DFT results

S1 Sb4 Se5, ultrathin sheet, ΔL/L0 = +1.6% along the in-plane direction orthogonal to a shortest lattice vector, other dimensions clamped by PET-OMat-S (machine-learned potential) → strain energy 0.344 meV/atom, uniaxial membrane stress (negative in compression) 0.199 N/m
Hf1 O6 Sn1 Zn2 (R3, No. 146), ε_biax = +0.8% in the (11-20) plane by DFT (PBEsol) → strain energy 1.161 meV/atom, half-trace of the in-plane stress tensor (compression negative) 2.255 GPa
Ga2PSb (P-4m2), -2.4% biaxial strain in the (001) plane by CHGNet 0.3.0+D3(BJ) (machine-learned potential) (remark: doubtful: it relaxed to a cell whose proportions differ from the given one's by over 8%) → strain energy 4.000 meV/atom, half-trace of the in-plane stress tensor (compression negative) -1.209 GPa
Zn2SSe (P3m1), +1.5% uniaxial strain along [11-20] by DFT (PBE) → strain energy 1.104 meV/atom, σ (uniaxial, tension positive) 1.143 GPa
Ge2 Pb2 Se3 Te3 (Cm, No. 8), +4.5% axial strain in the [010] direction by PET-OMat-S (machine-learned potential) → strain energy 3.714 meV/atom, σ (uniaxial, tension positive) 0.935 GPa
Al1 Ga1 O3 (Cm, No. 8), +1.5% axial strain in the [100] direction by SevenNet-l3i5 (machine-learned potential) → strain energy 1.133 meV/atom, σ (uniaxial, tension positive) 2.368 GPa
Al2 B3 Ga1 N6 (Cm, No. 8), -1.5% axial strain in the [100] direction by SevenNet-0+D3(BJ) (machine-learned potential) → strain energy 2.204 meV/atom, σ (uniaxial, tension positive) -5.805 GPa
Ir1 Ru4 (P-3m1, No. 164), -1% axial strain in the [0001] direction by CHGNet 0.3.0 (machine-learned potential) → strain energy 0.973 meV/atom, σ (uniaxial, tension positive) -2.502 GPa
B1 LaAs, +1.5% axial strain in the [110] direction by DFT (r2SCAN) → strain energy 1.932 meV/atom, σ (uniaxial, tension positive) 1.421 GPa
Co3 Ta1 (R-3m, No. 166), ε_biax = +1.2% in the (0001) plane by EAM (force field) → strain energy 4.128 meV/atom, half-trace of the in-plane stress tensor (compression negative) 4.352 GPa
K3 O8 Ta1 (I-42m, No. 121), ε_biax = -0.8% in the (001) plane by DFT (PBEsol) → strain energy 0.824 meV/atom, half-trace of the in-plane stress tensor (compression negative) -0.854 GPa
InAl2N3 (P3m1), -1.5% biaxial strain in the (0001) plane by PET-OMat-S (machine-learned potential) → strain energy 6.310 meV/atom, half-trace of the in-plane stress tensor (compression negative) -5.630 GPa
Sc3AlN4 (Pmmm), +1.5% biaxial strain in the (100) plane by DFT (LDA) → strain energy 7.461 meV/atom, half-trace of the in-plane stress tensor (compression negative) 7.589 GPa
As2 Ba1 Pt2 Sr1 (P-3m1, No. 164), -1% axial strain in the [11-20] direction by PET-OMAD-S (machine-learned potential) → strain energy 0.489 meV/atom, σ (uniaxial, tension positive) -0.609 GPa
InGa4PSb4 (R3m), +3% biaxial strain in the (10-10) plane, other dimensions held by PET-OMat-S (machine-learned potential) → strain energy 16.64 meV/atom, half-trace of the in-plane stress tensor (compression negative) 2.810 GPa
N2 Ru1 Zr1 (R-3m, No. 166), ε_biax = +2% in the (0001) plane by PET-OMAD-S+D3(BJ) (machine-learned potential) → strain energy 18.32 meV/atom, half-trace of the in-plane stress tensor (compression negative) 12.77 GPa
Cu1 Ge1 In1 Se4 (I-4, No. 82), +2% biaxial strain in (001), no Poisson relaxation by AM05 → strain energy 4.052 meV/atom, half-trace of the in-plane stress tensor (compression negative) 1.259 GPa
hcp Tc (P63/mmc, No. 194), +2.4% axial strain in the [1-100] direction by vdW-DF-cx (remark: doubtful) → strain energy 8.620 meV/atom
Bi2 O2 Se1 (I4/mmm, No. 139), +1.6% biaxial strain in (001), no Poisson relaxation by MACE-MPA-0 (machine-learned potential) → strain energy 6.779 meV/atom, half-trace of the in-plane stress tensor (compression negative) 3.456 GPa
SnSeN2S (I-4m2), +2% uniaxial strain along [110], other dimensions held by DFT (PBEsol) → strain energy 2.883 meV/atom, σ (uniaxial, tension positive) 3.174 GPa
Ba1 K1 Nb1 O6 Zr1 (F-43m, No. 216), ε_biax = +0.8% in the (001) plane by DFT (PBEsol) → strain energy 1.963 meV/atom, half-trace of the in-plane stress tensor (compression negative) 3.065 GPa
alpha-NaVO3, ε_biax = -2% in the (001) plane by DFT (PBE) → strain energy 2.553 meV/atom, half-trace of the in-plane stress tensor (compression negative) -1.169 GPa
Ag5HgSbO6 (P-31c), -1.2% biaxial strain in the (11-20) plane by MACE-MPA-0 (machine-learned potential) → strain energy 1.584 meV/atom, half-trace of the in-plane stress tensor (compression negative) -1.380 GPa
Sb2 Sn1 Te4, ultrathin sheet, biaxial strain ε∥ = +0.8% by DFT (PBE) → strain energy 0.675 meV/atom, average in-plane stress σ2D (+ tensile, − compressive) 0.764 N/m